DFT results

formula & case & functional & remark & thermochemical onset at 0 K [eV] \\
\hline
dissociative electron capture by gaseous CCl$_{3}$O to give COCl$_{2}$ + Cl⁻ & parent molecule: trichloromethoxy radical & PBE0-D3(BJ)//ωB97X-D3(BJ) & not checked against measurements & -4.03 \\
the gas-phase dissociative ionization e⁻ + [InH3]2 → InH3⁺ (as loosely held pieces) + InH3 + 2 e⁻ & - & ωB97M-V//ωB97X-D3(BJ) & not checked against measurements & 10.54 \\
Cl⁺ fragment ion production via e⁻ + InOCl → InO + Cl⁺ + 2e⁻ in the gas phase & - & B2GP-PLYP-D3(BJ)//ωB97X-D3(BJ) & not checked against measurements & 16.17 \\
dissociative electron capture by gaseous CoBr$_{2}$ to give CoBr + Br⁻ & - & PBE0-D3(BJ)//ωB97X-D3(BJ) & not checked against measurements & 0.38 \\
dissociative electron capture by gaseous CCl$_{2}$ to give CCl⁻ and atomic chlorine & - & ωB97M-V//ωB97X-D3(BJ) & not checked against measurements & 2.19 \\
e + HOCO → O + C(OH)+ + 2e (dissociative ionization, gas phase) & parent molecule: hydroxyformyl radical & PBE0-D3(BJ)//ωB97X-D3(BJ) & not checked against measurements & 14.86 \\
gas-phase dissociative ionization e⁻ + GaH(OMe)2 → Ga(OMe)2 + H⁺ + 2 e⁻ & - & CCSD(T)//ωB97X-D3(BJ) & not checked against measurements & 17.06 \\
the gas-phase dissociative ionization e⁻ + Mg(NMe2)(OH) → Mg(NMe2) + OH⁺ + 2 e⁻ & - & ωB97M-V//ωB97X-D3(BJ) & not checked against measurements & 17.69 \\
gas-phase dissociative electron attachment e⁻ + Rh(allyl)3 → Rh(allyl)2 + allyl⁻ & - & PBE0-D3(BJ)//ωB97X-D3(BJ) & not checked against measurements & 1.56 \\
gas-phase dissociative ionization e⁻ + CrO2H(OiPr) → CrO2(OiPr)⁺ (rearranged) + H + 2 e⁻ & - & r2SCAN-D4//ωB97X-D3(BJ) & not checked against measurements & 10.47 \\
electron-impact ion-pair formation from gas-phase ReO$_{2}$Cl giving ReO$_{2}$⁺ and Cl⁻ & - & PBE0-D3(BJ)//ωB97X-D3(BJ) & not checked against measurements; a ground state's spin is unsure & 10.45 \\
the gas-phase dissociative ionization e⁻ + IrI → Ir + I⁺ + 2 e⁻ & - & r2SCAN-D4//ωB97X-D3(BJ) & not checked against measurements; includes a large, rough spin-orbit shift & 13.14 \\
gas-phase dissociative electron attachment e⁻ + W(SiMe3)F5 → WF5⁻ + SiMe3 & - & ωB97M-V//ωB97X-D3(BJ) & not checked against measurements & -0.38 \\
dissociative electron attachment to gas-phase WCl(NH$_{2}$) producing WCl⁻ and NH$_{2}$ & - & PBE0-D3(BJ)//ωB97X-D3(BJ) & not checked against measurements; a ground state's spin is unsure & 2.77 \\
gas-phase dissociative ionization e⁻ + Zn(NEt2)2 → Zn(NEt2)⁺ + NEt2 + 2 e⁻ & - & B2GP-PLYP-D3(BJ)//ωB97X-D3(BJ) & not checked against measurements & 10.26 \\
dissociative electron capture by gaseous OsO$_{2}$Cl to give OsOCl + O⁻ & - & PBE0-D3(BJ)//ωB97X-D3(BJ) & not checked against measurements; includes a large, rough spin-orbit shift & 4.53 \\
the gas-phase dissociative ionization e⁻ + SnH3(NHtBu) → SnH3 + NHtBu⁺ (rearranged) + 2 e⁻ & - & ωB97M-V//ωB97X-D3(BJ) & not checked against measurements & 7.79 \\
gas-phase dissociative ionization e⁻ + Ru(Me-amd)(CO)2 → Ru(Me-amd)(CO) + CO⁺ + 2 e⁻ & Me-amd: N,N'-dimethylacetamidinato & ωB97M-V//ωB97X-D3(BJ) & not checked against measurements & 16.32 \\
gas-phase dissociative ionization e⁻ + Al(iPr)Cl → Al(iPr)⁺ + Cl + 2 e⁻ & - & ωB97M-V//ωB97X-D3(BJ) & not checked against measurements & 10.74 \\
dissociative electron capture by gaseous GaH(NH$_{2}$) to give Ga(NH$_{2}$) + H⁻ & - & B2GP-PLYP-D3(BJ)//ωB97X-D3(BJ) & not checked against measurements & 0.74 \\
e + AlHI → H + AlI+ + 2e (dissociative ionization, gas phase) & - & ωB97M-V//ωB97X-D3(BJ) & not checked against measurements & 10.19 \\
gas-phase ion-pair formation e⁻ + Al(OMe)2 → Al(OMe)⁺ + OCH3⁻ + e⁻ & - & r2SCAN-D4//ωB97X-D3(BJ) & not checked against measurements & 9.90 \\
gas-phase dissociative ionization e⁻ + ZnMe(Me-amd) → Zn(Me-amd) + CH3⁺ + 2 e⁻ & Me-amd: N,N'-dimethylacetamidinato & r2SCAN-D4//ωB97X-D3(BJ) & not checked against measurements & 13.07 \\
dissociative electron capture by gaseous BH$_{2}$I to give BHI⁻ and atomic hydrogen & - & r2SCAN-D4//ωB97X-D3(BJ) & not checked against measurements & 3.27 \\
dissociative (e,2e) ionization of gas-phase GaCl(OH)$_{2}$ to OH⁺ and neutral GaCl(OH) & - & ωB97M-V//ωB97X-D3(BJ) & not checked against measurements & 17.22 \\
the gas-phase dissociative ionization e⁻ + GeMe(OMe) → GeMe + OCH3⁺ (rearranged) + 2 e⁻ & - & CCSD(T)//ωB97X-D3(BJ) & not checked against measurements & 11.09 \\
the gas-phase dissociative ionization e⁻ + BBr3(CO) → BBr3⁺ + CO + 2 e⁻ & - & r2SCAN-D4//ωB97X-D3(BJ) & not checked against measurements & 10.40 \\
Cl⁺ fragment ion production via e⁻ + Mo(O)HCl → Mo(O)H + Cl⁺ + 2e⁻ in the gas phase & - & r2SCAN-D4//ωB97X-D3(BJ) & not checked against measurements & 17.74 \\
gas-phase dissociative ionization e⁻ + Si(iBu)Cl3 → Si(iBu)Cl2 + Cl⁺ + 2 e⁻ & - & PBE0-D3(BJ)//ωB97X-D3(BJ) & not checked against measurements & 17.62 \\
reaction Ti(OH)$_{4}$(g) + e⁻ → Ti(OH)$_{3}$⁺(g) + OH(g) + 2e⁻ & - & ωB97M-V//ωB97X-D3(BJ) & not checked against measurements & 11.81 \\
gas-phase dissociative ionization e⁻ + SnMe3(CF3) → SnMe2(CF3) + CH3⁺ + 2 e⁻ & - & PBE0-D3(BJ)//ωB97X-D3(BJ) & not checked against measurements & 12.90 \\
e + IrOF → O + IrF+ + 2e (dissociative ionization, gas phase) & - & B2GP-PLYP-D3(BJ)//ωB97X-D3(BJ) & not checked against measurements; includes a large, rough spin-orbit shift & 15.59 \\